{"compound": "rhombohedral InSe", "system": "two-dimensional structure, 3 ML", "method": "PET-MAD-S 1.6+D3(BJ) (machine-learned potential)", "cleavage energy [J/m²]": 0.30}